Computed values

Sn2ZrSiO6 [Amm2], on the lattice of Ge2ZrSiO6 | PBEsol | hole mass (harmonic mean over directions): 0.420 m_e
B1 N1 [P$\bar{6}$m2] | r2SCAN+rVV10 (remark: doubtful) | hole mass (harmonic mean over directions): 0.943 m_e
O6 Sn1 Sr1 Ti2 [Amm2] | SCAN (remark: doubtful) | hole mass (harmonic mean over directions): 1.635 m_e
O4 Si1 Sn1 [P2$_1$2$_1$2] | r2SCAN+rVV10 (remark: doubtful) | hole mass (harmonic mean over directions): 2.127 m_e
Al1 N1 [P6$_3$/mmc] | LDA | hole mass (harmonic mean over directions): 1.911 m_e
O6 Pb2 Sn1 Zr1 [R3m], +1.6% biaxial strain in the (0001) plane | PBE | hole mass (harmonic mean over directions): 0.874 m_e
Ge1 Hf3 O8 [Pmmm] | r2SCAN | hole mass (harmonic mean over directions): 1.997 m_e
fluorite-type BaCl$_2$, +1% uniaxial strain along [001] | WC | hole mass (harmonic mean over directions): 1.149 m_e
Al1 In2 O6 Sc1 [P$\bar{6}$m2] | PBEsol (remark: doubtful) | hole mass (harmonic mean over directions): 2.400 m_e
Ba1 O6 Sr1 Ti2 [P4/mmm], -1.5% uniaxial strain along [001] | PBEsol (remark: doubtful) | hole mass (harmonic mean over directions): 1.116 m_e
Au1 Ca2 N1 [Fm$\bar{3}$m], at 7.5 GPa | PBEsol (remark: doubtful: the gap is so narrow that the bands may be inverted) | hole mass (harmonic mean over directions): 0.219 m_e
O10 Ta3 V1 [Pm], on the lattice of Ta3NbO10 | TPSS (remark: doubtful) | hole mass (harmonic mean over directions): 2.506 m_e
Al4 As3 In1 P2 [R3m], +2% uniaxial strain along [0001] | LAK | hole mass (harmonic mean over directions): 0.329 m_e
Ge1 O8 Si3 [Immm] | AM05 | hole mass (harmonic mean over directions): 1.293 m_e
spinel CdAl$_2$O$_4$ | LDA | hole mass (harmonic mean over directions): 0.720 m_e
Al1 Ga2 In2 N6 Sc1 [Cm], +1% uniaxial strain along [001], other dimensions held | LDA | hole mass (harmonic mean over directions): 1.129 m_e
In2SbI, sheet | vdW-DF-C09 | hole mass (harmonic mean over directions): 0.185 m_e
Hg1 S2 Se2 Zn3 [Amm2], +1% biaxial strain in the (010) plane | PBEsol | hole mass (harmonic mean over directions): 0.188 m_e | energy relative to the unstrained cell: 1.232 meV/atom | mean in-plane stress, positive in tension: 1.103 GPa
Al1 N2 Y1 [P$\bar{6}$m2] | PBE+D3(BJ)-ATM+SOC (remark: doubtful) | hole mass (harmonic mean over directions): 0.217 m_e
Mg3NH3 [Pm-3m] | GLLB-SC | hole mass (harmonic mean over directions): 1.272 m_e
HfZrSi2O8 [Amm2], at 6 GPa | rev-vdW-DF2 | hole mass (harmonic mean over directions): 1.301 m_e
Cd1 S2 Zn1 [P$\bar{4}$m2], -1% uniaxial strain along [110] | PBE | hole mass (harmonic mean over directions): 0.339 m_e
In3 O6 Sc1 [R3], +1% uniaxial strain along [11-20] | LDA (remark: doubtful) | hole mass (harmonic mean over directions): 1.892 m_e
O6 Pb1 Sb1 Ta1 [F$\bar{4}$3m] | PBEsol (remark: doubtful) | hole mass (harmonic mean over directions): 1.605 m_e
RbLuAsI [R3m], at 4 GPa | revPBE | hole mass (harmonic mean over directions): 0.783 m_e
Bi1 Br1 Se1 [Pnma] | r2SCAN | hole mass (harmonic mean over directions): 0.614 m_e
Hf1 N2 O1 Si1 [Cc] | r2SCAN (remark: doubtful) | hole mass (harmonic mean over directions): 1.969 m_e
InSc2AlN4 [I-4m2] | LDA | hole mass (harmonic mean over directions): 0.682 m_e
N8 Si3 Sn3 [Pm] | r2SCAN (remark: doubtful) | hole mass (harmonic mean over directions): 2.191 m_e
Al5 N6 Y1 [P$\bar{3}$m1] | r2SCAN | hole mass (harmonic mean over directions): 0.492 m_e
Hg1 K4 P2 [R$\bar{3}$m] | SCAN (remark: doubtful) | hole mass (harmonic mean over directions): 2.390 m_e
As1 B1 [F$\bar{4}$3m], on the lattice of BP | WC | hole mass (harmonic mean over directions): 0.231 m_e